{"formula": "perovskite (SrTiO3)_8 containing 4 substitutional Ca at Sr positions", "case": "one quasi-random cell, stress-free, space group Pmm2", "xc": "PBEsol", "remark": "not checked against measurements", "lowest optical phonon frequency at q = 0 (40-atom cell, no non-analytic correction) [1/cm]": 42, "frequency of the hardest optical Γ mode in the 40-atom cell with no LO-TO correction [1/cm]": 814}